Calculated properties

When 4H-SiC (P63mc) doped with antimony to 3.0×10²¹ cm⁻³ (6.25% of the silicon sites) (ordered array of neutral impurities on quasi-cubic (k) sites, 4 nearest-neighbor C, pure host's r2SCAN lattice, local symmetry 3m, spin-orbit coupling neglected) is calculated with HSE06 on r²SCAN geometries (remark: this method missed its lab check; another form is close in energy, and other methods may prefer it), the computed band gap change of the undoped host at the same electron concentration in a jellium background is -0.092 eV, the optical effective mass of the undoped host with the same number of electrons added in a jellium background is 0.482 m_e and the bare plasma energy of the jellium-doped host at the same electron density is 2.94 eV.
When a boron dopant on a silicon site neighboring a nitrogen dopant on an oxygen site in low quartz (SiO2) (charge +1, C1 symmetry, local vibrational mode: the highest of 3) is calculated with PBEsol at r²SCAN's lattice (remark: its lab check passed, but had no case like this), the harmonic vibrational wavenumber is 1484 cm^-1.
We ran r2SCAN on a phosphorus dopant on a germanium site neighboring a hydrogen interstitial defect in zincblende SiGe (C_3v configuration, 0 charge state, in the ordered alloy) and found that its H-Si bond distance at the defect in the 64-site cell with one k-point is 1.540 Å, its average distance between the defect P and its 3 neighbouring Si atoms in a supercell of 64 lattice sites sampled at a single k-point is 2.316 Å and its total spin magnetic moment is 0 μB.
When O3 on an isolated monolayer of MoS2 (coverage 0.72 per nm², reacted: split into O (on S) and O2 (unbound), 1 O-O bond opened) is calculated with rev-vdW-DF2//r²SCAN+rVV10 (remark: not checked against measurements; other products may be lower), the reactive chemisorption energy, gas-phase reference (negative = exothermic) is -1.97 eV.
When oxygen vacancy (V_O) close to the interface between amorphous Al2O3 and amorphous SiO2 (0.6 Å into the amorphous Al2O3 from interface 1, total charge +1, reaction: H in the O vacancy → the vacancy + H on a nearby anion) is calculated with r²SCAN + harmonic transition-state theory (remark: one path at one site in one model; only H's modes are counted; no tunnelling; not checked against measurements), the factor by which the forward reaction is faster with hydrogen than with deuterium at 125 °C is 2.5, the factor by which the forward reaction is faster with hydrogen than with deuterium at 400 °C is 1.8, the hydrogen/deuterium rate ratio of the back reaction at 125 °C is 4.2 and the hydrogen/deuterium rate ratio of the back reaction at 400 °C is 2.5.
We ran r²SCAN + spin-orbit coupling + Boltzmann transport with a constant mean free path on LuAuIn in P-62m, No. 189 (cell and coordinates from the r²SCAN meta-GGA) (remark: not checked against measurements) and found that its three-axis-averaged transverse orbital Δρ/ρ(0) at Bℓ = 100 T nm (ℓ the mean free path) is 1.6 %, its three-axis-averaged transverse orbital Δρ/ρ(0) at Bℓ = 1000 T nm (ℓ the mean free path) is 35 %, its ordinary (orbital) longitudinal magnetoresistance averaged over three axes at a field–mean-free-path product of 100 T nm is 0.53 % and its ordinary (orbital) longitudinal magnetoresistance averaged over three axes at a field–mean-free-path product of 1000 T nm is 13 %.
When polar orthorhombic (Pca21) Hf0.25Zr0.75O2 with Gd on 12.5% of the cation sites and compensating vacancies on 3.12% of the O sites (stress-free, one quasi-random Zr21Hf7Gd4O62 cell, single domain, axis 1 the long one and 3 along the polarization as counted from fluorite) is calculated with PBEsol (remark: not checked against measurements; the polar phase is strongly distorted; a more distorted form of the stress-free polar phase is lower; linear only in small strains; functionals disagree widely), the piezoelectric strain coefficient d33,f of a laterally clamped film, along c is -2.43 pm/V.
When oxygen vacancy (V_O) in a-Ga2O3 (model 7 (180 atoms/cell)) is calculated with DD-PBE0 (remark: a learned potential made the glass; not checked against measurements; corrected for the glass's own relaxation), the Em (long-range, from the deepest site), q = +2 is 1.76 eV.
When the ligand transfer F* + SiCl2(CH3)2 → Cl* + SiFCl(CH3)2, which hands Cl to a top Al atom (originally bonded to 5 F) on α-AlF3(01-12), five-coordinated site (1.92 nm² supercell) is calculated with HSE06-D3(BJ)//r²SCAN+rVV10 (remark: r2SCAN+rVV10 missed its lab check on barriers), the reaction barrier with respect to the adsorbed reactant is 0.38 eV, the transition-state energy vs. reactants at infinite separation is -0.58 eV and the reverse reaction barrier with the products still adsorbed is 0.46 eV.
We ran r²SCAN+rVV10 on a C atom (bonded to O and 2 C, and to Ru of the surface) of intact adsorbed hexafluoroacetylacetone (enol) on Ru(0001) slab with an ordered (2×2) overlayer of O adatoms in threefold hcp positions (¼ monolayer) (surface coverage 0.99 nm⁻²) and found that its bond distance R(C–O) is 1.40 Å, its minimum C–C bond length is 1.49 Å, its maximum C–C bond length is 1.54 Å, its carbon–ruthenium bond distance to the surface is 2.11 Å and its vertical distance above the highest heavy atom of the adsorbate-free surface is 0.9 Å.
When an isolated pair of neutral Re and Pb atoms (lowest electronic state found, head-on collision, by centre-of-mass energy) is calculated with scalar-relativistic MP2 (remark: not checked against measurements), the minimum internuclear distance at a collision energy of 300 eV is 1.040 Å.
We ran ωB97X-D3(BJ) on gaseous ReBr4⁻ (quintet, anion of: rhenium tetrabromide) and found that its distance from the rhenium centre to a ligand bromine atom is 2.469 Å, its minimum Br-Re-Br angle is 92 deg and its largest angle subtended at Re by two Br atoms is 161 deg.
When P21/c-phase ZrO2 with 6.25% of the cation sites taken by Ga and 3.12% of the anion sites taken by F (σ = 0, single SQS configuration, Zr30Ga2O62F2) is calculated with r²SCAN+rVV10 (remark: not checked against measurements), the VRH bulk modulus is 197 GPa and the Hill shear modulus, GH is 83 GPa.
When the reaction Sc(acac)3(g) + 3 [AlCl3]2(g) + 6 H2(g) → Al3Sc(s) + 3 Al(acac)Cl2(g) + 12 HCl(g) (acac: acetylacetonate) is calculated with RPBE//rev-vdW-DF2 (remark: this method missed its lab check, putting depositions too far uphill), the ΔE_rxn (electronic) is 12.00 eV, the reaction free energy at 200 °C with each gas at 1 bar is 8.38 eV, the reaction free energy at 300 °C with each gas at 1 bar is 7.64 eV and the reaction free energy at 400 °C with each gas at 1 bar is 6.92 eV.
When the reaction C4H9S* → C4H8 + SH* at a full inhibitor layer of butanethiol (bound by BuSH → C4H9S* + ½ H2; 6.1 per nm²) on pristine Cu(111) (surface cell area 1.48 nm²) is calculated with optB88-vdW//r²SCAN+rVV10 (remark: r2SCAN+rVV10 missed its lab check on layers' densities and losses; a higher saddle may lie on the way; its electronic state is in doubt), the activation energy is 2.09 eV.
When MoCl5(g) + 13/4 SiH3Cl(g) → MoSi2(s) + 5/4 SiCl4(g) + 13/4 H2(g) + 13/4 HCl(g) is calculated with r²SCAN+rVV10//rev-vdW-DF2 (remark: this method missed its lab check, putting depositions too far uphill), the ΔE_rxn (electronic) is -2.65 eV, the reaction free energy at 200 °C with each gas at 1 bar is -4.35 eV, the reaction free energy at 300 °C with each gas at 1 bar is -4.67 eV and the reaction free energy at 400 °C with each gas at 1 bar is -4.99 eV.
When the aqueous cleavage of the Si-O bond of Si(OH)-O at a corner of the cage Si4O6, whose other corners bear H (a cluster model of SiO2) by HF (extra explicit waters: 3, etchant: 1 M, mechanism: associative) is calculated with r²SCAN-D4/SMD//B3LYP-D4 (remark: this method missed its lab check; in ωB97M-V/SMD it lies below a neighboring minimum, so is no barrier from that side), the ΔG_TS2 (Si-O breaking + H transfer, T = 25 °C, relative to the free reactants) is 13.8 kJ mol⁻¹.
When iPr-amd adsorbed on Ni/Si-terminated NiSi(010) (axes b < a < c) (iPr-amd: N,N'-diisopropylacetamidinate) is calculated with rev-vdW-DF2, the shortest N–Si bond length between adsorbate and surface is 1.86 Å, the maximum C–C bond distance in the adsorbate is 1.53 Å and the maximum C-N bond length within the adsorbate is 1.51 Å.
When a copper dopant on a zinc site in ZnO (charge +1, spin 1, about C1 symmetry, nucleus: Cu with 4 O at 1.88 to 1.91 Å, part of the defect and with the most spin) is calculated with DD-PBE0 on HSE06 geometries, the spin density integrated over the atom's Voronoi cell is 0.993 electrons.
We ran ωB97M-V//r²SCAN+rVV10 on the reaction Zr(C2H5)* + 3 F* → Zr vacancy + ZrF3(C2H5)(g) at a top Zr atom (originally bonded to already come out onto the surface, 6.4 Å from its site, and has 6 F) on fluorinated (-111)-oriented slab of monoclinic ZrO2 with 18.0 × 10¹⁴ fluorine atoms per cm² (rebuilt surface, 1.33 nm² simulation cell) (remark: not checked against measurements; includes a rearrangement of the surface; the surface has many rebuilt forms, and lower ones may exist; the surface is metastable, as it has a lower form) and found that its desorption energy of the volatile etch product is 2.68 eV.
When an adsorbed W monomer on the clean (001) surface of beta-Mo2N is calculated with transition-state theory on r²SCAN+rVV10 with rev-vdW-DF2's prefactor (remark: this method missed its lab check on barriers; the adatom is metastable, as it's lower once it enters or rearranges the surface; the slab's magnetism may be an artefact), the single-path hopping rate in the most favourable direction at 25 °C is 2.9e-07 s⁻¹, the single-path hopping rate in the most favourable direction at 100 °C is 0.0018 s⁻¹, the single-path hopping rate in the most favourable direction at 250 °C is 37 s⁻¹ and the single-path hopping rate in the most favourable direction at 400 °C is 9000 s⁻¹.
We ran ωB97M-V//ωB97X-D3(BJ) on gaseous Zn(OH)(iPr-amd) (name: (N,N'-diisopropylacetamidinato)(hydroxo)zinc) (remark: not checked against measurements; the ion is at best metastable; a dipole-bound anion wouldn't show in this basis) and found that its AEA is -0.23 eV.
When a tungsten dopant on a zinc site in ZnInGaO4 in R3m, No. 160 (ordered host, defect charge +4, defect density 1E20/cm³, carrier scattering of phonons omitted, direction-averaged) is calculated with r²SCAN + T-matrix and Boltzmann transport (remark: this method missed its lab check on dopants that give free carriers; the defect's scattering is probably a little low; the real, disordered material conducts heat much less well), the 300 K lattice thermal conductivity with phonon MFPs boundary-limited to 20 nm is 3.97 W m-1 K-1, the 300 K lattice thermal conductivity with phonon MFPs boundary-limited to 100 nm is 5.95 W m-1 K-1 and the 300 K lattice thermal conductivity with phonon MFPs boundary-limited to 1000 nm is 9.69 W m-1 K-1.
When a C atom (bonded to O and 2 C, and to O of the surface) of intact adsorbed acetylacetone (enol) on bare (-111) surface of monoclinic HfO2 (surface coverage 0.76 nm⁻²) is calculated with HSE06 ΔSCF on r²SCAN+rVV10 geometries (remark: its lab check passed, but had no case like this; at best metastable, as a reacted form is lower), the carbon 1s ionisation energy referred to the adsorbate-free surface's vacuum level after calibration against a single measured line is 293.59 eV.
When the ledge along [1-11] on the (110)-oriented surface of W in Im-3m, No. 229 (one atomic layer in height, derived from (3 2 -1) without reconstruction, steps separated by terraces of width 6.4 Å) is calculated with RPBE on rescaled PBEsol geometries (remark: such dipoles came out smaller than the few measured ones), the step dipole moment per repeat unit (positive when it reduces the work function) is 0.190 D.
We ran r²SCAN+rVV10 on a freestanding GaN thin film with (0001) orientation and 10 cation layers derived from the wurtzite structure (P63mc) (2×2 surface unit cell (35 Å²) with 3 each of OH⁻ and H⁺ adsorbed on the positive and negative sides, respectively) (remark: not checked against measurements) and found that its surface stress fxx (x along the 6.37 Å cell edge, tensile > 0) is 0.20 N/m, its transverse surface stress (90° to the 6.37 Å cell axis, tensile > 0) is 0.93 N/m and its surface shear stress magnitude along the 6.37 Å cell vector is 0.79 N/m.
We ran HSE06 on r²SCAN+rVV10 geometries on polar o-HfO2 with 3.12% of the cations replaced by Sn (no applied stress, one quasirandom Hf31SnO64 supercell, lowest-energy route found for polarity inversion of 32 f.u., path unconstrained) (remark: not checked against measurements) and found that its ferroelectric switching barrier is 71.2 meV per formula unit.
We ran LAK on La3Sn7 in Cmmm, No. 65 (relaxed using the r2SCAN functional, a the shortest axis and b the longest) and found that its ρλ along the a axis at constant λ is 19.9 ×10⁻¹⁶ Ω m², its ρ₀λ product along b (constant mean free path approximation) is 30.7 ×10⁻¹⁶ Ω m², its resistivity–mean free path product for transport along c, constant-λ approximation is 23.1 ×10⁻¹⁶ Ω m² and its ρλ product (constant mean free path, from the direction-averaged conductivity) is 23.8 ×10⁻¹⁶ Ω m².
When SnCl4/Ir(111), clean surface (undissociated, 0.98 molecules/nm²) is calculated with r²SCAN+rVV10 (remark: partly dissociated, with a bond stretched by over 18%; at best metastable, as a reacted form is lower in r2SCAN+rVV10), the shortest bond from adsorbate Sn to surface Ir is 2.64 Å, the shortest bond from adsorbate Cl to surface Ir is 2.37 Å and the largest change in Sn–Cl bond distance upon adsorption is 0.590 Å.
We ran r2SCAN on a Ga atom (bonded to 5 O; 2.63 Å from the defect) at interstitial H (charge +1; as a hydroxyl; nearest metals Zn at 2.4 Å, Zn at 2.5 Å, In at 2.6 Å, Ga at 2.6 Å and In at 2.7 Å) in amorphous In-Ga-Zn oxide (In:Ga:Zn = 1:3:2) (remark: not checked against measurements; a learned potential made the glass; without the cell's charged background, about 0.2 eV higher per unit of positive charge; with the core hole its sign may differ) and found that its ΔEB(Ga 1s, initial state) with respect to the pristine-film Ga average is -0.57 eV and its Ga 1s binding energy shift in the initial-state approximation, relative to the same atom without the defect is 0.02 eV.
When the gas-phase DEA channel As(NCO)3 + e⁻ → As(NCO)2⁻ + NCO is calculated with ωB97M-V//ωB97X-D3(BJ) (remark: not checked against measurements), the thermochemical threshold at 0 K is 1.32 eV.
When P in place of one Ni atom 1.7 Å below the ferromagnetic Ni(100) surface is calculated with RPBE on rescaled rev-vdW-DF2 geometries (remark: the same calculation in rev-vdW-DF2 missed its lab check on pure metals), the E_sub (P from PH3(g) − 3/2 H2(g), Ni to FM bulk Ni) is -0.72 eV and the segregation energy E_seg with respect to the same type of site at a depth of 5.2 Å (negative if this site is favoured) is -0.01 eV.